DFT results

At the RPBE//rev-vdW-DF2 level, Si2Cl6* dissociation into SiCl2SiCl3* and Cl* on the Si-terminated (112) surface of tetragonal MoSi2 with 9.7 preadsorbed O atoms per nm² (simulation cell of 1.24 nm² in the surface plane) (remark: the layer has a lower arrangement that the search missed; the surface itself rearranges; counts from the reactant's rearranged layer; the search may have missed a lower arrangement of the layer; may include a further rebuilding of the surface; the barrier may be too low, as DFT didn't follow the whole path) shows an E_TS − E(gas-phase reactant) of 1.53 eV.

According to r2SCAN+rVV10, one N2 molecule in hydrogenated amorphous silicon carbide (SiC:H) with 42% H (modelled as Si40C44H60) (at one cell's lowest site, centred 2.08 Å from the nearest atom of the undisturbed glass, closest contact N to H 2.01 Å, at rest) (remark: the glass is a bond-switching model) has a highest harmonic frequency of the guest (host atoms fixed) of 2460 cm-1, a 2nd largest harmonic wavenumber of the guest species with the host immobilized of 270 cm-1, a 3rd highest harmonic vibrational wavenumber of the guest in the rigid glass of 230 cm-1, a 4th largest harmonic wavenumber of the guest species with the host immobilized of 170 cm-1, a 5th largest harmonic wavenumber of the guest species with the host immobilized of 120 cm-1 and a 6th largest harmonic wavenumber of the guest species with the host immobilized of 90 cm-1.

According to LAK on r2SCAN geometries, an O atom (neighbours Ga at 1.86 Å (which has 4 O), In at 2.13 Å (4 O), In at 2.44 Å (6 O), In at 2.44 Å (6 O); 2.93 Å from the defect) at an O vacancy (charge +1; the missing O was bonded to 3 In and 1 Ga; nearest metals In at 1.9 Å, In at 2.3 Å, In at 2.5 Å, Ga at 2.8 Å and In at 3.8 Å) in non-crystalline In–Ga–Zn oxide with [In]:[Ga]:[Zn] = 3:2:1 (remark: a learned potential made the glass; it may ionize in a larger cell; this form is never the stable one in HSE06) has a s-projected atomic spin population (PAW sphere) of 0.006 electrons and an atomic p spin population (PAW sphere) of 0.062 electrons.

According to PBE0-D3(BJ)/SMD//B3LYP-D4 with no outer waters and a literature proton hydration energy, the ionization of [Hf(C6H5O7)(OH)(H2O)3] in water to its conjugate base [Hf(C6H5O7)(OH)2(H2O)2]⁻ and H⁺ (ligand, in any protonation state: citrate) (remark: the same calculation in ωB97M-V/SMD missed its lab check; the method's mean absolute error on like measurements is 4.1 log units) has a pK_a at 25 °C of 4.6.

According to transition-state theory on r2SCAN+rVV10, the reaction Ru(tmm)(CO)3 → Ru(CO)3* + tmm* (Ru(tmm)(CO)3 = tricarbonyl(trimethylenemethane)ruthenium) at a full inhibitor layer of butylphosphonic acid (bound by BuPO3H2 → PC4H10O3* + ½ H2; 5.4 per nm²) on clean Cu(111) surface (at a gas pressure of 10 Pa, in a 1.48 nm² simulation cell) (remark: not checked against measurements; a surface atom is drawn up, over an unknown barrier; from a constrained structure, not a true saddle; its electronic state is in doubt; the final products' energy is unknown; with estimated vibrations) has a base-10 logarithm of the per-site net rate in s⁻¹ at 150 °C, assuming no competing reactions of -37.2, a base-10 logarithm of the per-site net rate in s⁻¹ at 250 °C, assuming no competing reactions of -30.2 and a base-10 logarithm of the per-site net rate in s⁻¹ at 350 °C, assuming no competing reactions of -25.3.

According to r2SCAN with HSE06 band edges, copper in an interstitial position in zinc monoselenide (best-case growth conditions for incorporation, μ_Cu = 0 eV with the elemental standard state as zero) (remark: a lower state may be missing; not checked against measurements) has an energy of formation for net charge +1 with the electron chemical potential at the VBM of 0.12 eV, an energy of formation for net charge -1 with the electron chemical potential at the VBM of 5.59 eV and a midgap formation energy of 1.33 eV.

At the r2SCAN molecular dynamics level, the O recoil in hafnium(IV) oxide (monoclinic baddeleyite structure, axes a < b < c, β = 99°, bonded to 4 Hf, 192-atom cell at 0 K, kicked along [1 0.07 0.37], 61° from pointing at a bonded neighbour, on a line that passes 0.9 Å from the O atom 2.8 Å ahead) shows a largest single-atom E_kin excluding the struck atom, following a recoil of 11.9 eV of 1.6 eV, a largest single-atom E_kin excluding the struck atom, following a recoil of 14.3 eV of 1.9 eV, a largest single-atom E_kin excluding the struck atom, following a recoil of 17.2 eV of 2.3 eV, a largest single-atom E_kin excluding the struck atom, following a recoil of 20.6 eV of 1.7 eV, a largest single-atom E_kin excluding the struck atom, following a recoil of 24.8 eV of 2.1 eV and a largest single-atom E_kin excluding the struck atom, following a recoil of 27.1 eV of 2.7 eV.

According to GGA-PBEsol, w-Al0.75Sc0.25N with 2.08% As on the anion sublattice (0 GPa, Al36Sc12N47As quasirandom supercell, single configuration, one polar domain) (remark: not checked against measurements) has a stiffness coefficient C11 of 304 GPa, a stiffness coefficient C12 of 145 GPa, a stiffness coefficient C13 of 122 GPa, a stiffness coefficient C33 of 228 GPa and a stiffness coefficient C44 of 95 GPa.

At the RPBE//r2SCAN+rVV10 level, the reaction Cl* + H* → HCl(g) (recombinative desorption) at neighbouring atoms of two dimers in one row (Ge-Cl and Ge-H) on otherwise clean Ge(001)-2×1, with one C atom as the first atom's partner in its dimer (2.56 nm² cell) (remark: not checked against measurements) shows an energy of reaction to the separated products of 0.97 eV, a surface reaction energy excluding product desorption of 1.12 eV and an energy needed to release the adsorbed product into the gas phase of -0.15 eV.

According to HSE06 (partly with r2SCAN force constants) + T-matrix and Boltzmann transport, magnesium-site bismuth in magnesium monoxide (charge state +1, free-carrier scattering neglected, defect concentration 1 × 10²⁰ cm⁻³, T = 300 K, RTA) (remark: the same calculation in r2SCAN missed its lab check on dopants that give free carriers; the defect's scattering is probably a little low) has a ν at 50% cumulative κ_L of 6.6 THz and a cutoff phonon mean free path for 50% accumulation of κ_lat of 18 nm.

According to rev-vdW-DF2 on r2SCAN+rVV10 geometries, the reaction Si-O + HF → Si-F + H-O of one molecule with one Si-O bond in borophosphosilicate glass with three B and two P to 14 Si (modelled as Si28B6P4O75) (at one 1.61 Å bond picked as typical, with the attacked Si bonded to 4 O, and the leaving O to 2 Si at an angle of 150° to the bond) (remark: the same calculation in r2SCAN+rVV10 missed its lab check on reaction energies; the glass is a bond-switching model) has an energy of reaction from the separated gas molecule and glass, negative when energetically favored of 0.20 eV.

According to r2SCAN+rVV10, N/RuAl(110) with 4.0 N atoms nm⁻² adsorbed on the originally clean surface (lateral cell area of 1.00 nm²) (remark: r2SCAN+rVV10's magnetism here may be an artefact) has a mean Bader charge (added N bonded to 1 Al and 2 Ru) of -1.18 e, a mean N-Ru bond length (added N bonded to 1 Al and 2 Ru) of 1.860 Å and a mean N-Al bond length (added N bonded to 1 Al and 2 Ru) of 1.967 Å.

At the r2SCAN ΔSCF on r2SCAN+rVV10 geometries level, a surface Ti atom (bonded to 2 O and 3 N, and to O of the adsorbate; 1.1 Å below the adsorbate-free surface's top heavy atom; one of 3 alike) beside reacted butanal (turned into C4H9O2 (with OH from the slab, on Ti)) on (111) surface of TiN with a full oxygen overlayer where the next nitrogen layer would lie and hydrogen on every third oxygen atom (surface coverage 1.08 nm⁻²) (remark: its lab check passed, but had no case like this; an idealized termination; other products may be lower) shows a ΔBE(Ti 2p3/2) vs. the substrate peak of 0.26 eV, an initial-state contribution to the Ti 2p3/2 core-level shift relative to the substrate peak of 0.39 eV and a relaxation contribution to the Ti 2p3/2 chemical shift with respect to the substrate peak of -0.13 eV.

At the r²SCAN level, a Zn atom (neighbours O at 1.90, 1.90 and 1.96 Å; nearest metal Zn at 2.74 Å; 2.41 Å from the defect) at an O vacancy (charge +2; the missing O was bonded to 1 In, 1 Ga and 1 Zn; nearest metals Zn at 2.4 Å, In at 2.9 Å, Ga at 3.2 Å, Ga at 3.3 Å and Ga at 3.4 Å) in non-crystalline In–Ga–Zn oxide with [In]:[Ga]:[Zn] = 1:3:2 (remark: such values missed their lab check; a learned potential made the glass) shows a ⁶⁷Zn quadrupolar coupling constant C_Q of 49.2 MHz and an EFG tensor asymmetry of 0.43.

At the r²SCAN level, an O atom (bonded to 3 In and 1 Zn; 2.74 Å from the defect) at interstitial H (charge +1; as a hydroxyl; nearest metals In at 2.6 Å, In at 2.6 Å, Ga at 2.7 Å, In at 3.1 Å and Zn at 3.2 Å) in amorphous In-Ga-Zn oxide (In:Ga:Zn = 10:1:1) (remark: such values missed their lab check; a learned potential made the glass) shows an oxygen-17 quadrupolar coupling C_Q of -2.09 MHz and an EFG tensor asymmetry of 0.80.

According to rev-vdW-DF2//r2SCAN+rVV10, MoO2Br2 adsorbed on amorphous WO3 with 4.1 OH per nm² (a model of tungsten's native oxide) (1.46 nm² cell) (remark: not checked against measurements; one patch of a glass that a learned potential made) has a molecular ΔE_ads (negative for binding) of -0.59 eV.